First-principles data

Task: estimate the DFT-r2SCAN result for HfZrSe4 in P21/m.
Answer: electron effective mass 0.38 electron masses

Task: estimate the DFT-PBEsol result for ordered Sc0.25In0.25Al0.5N in P3m1, No. 156 (under an applied pressure of 4.5 GPa).
Answer: change in volume -2.563 %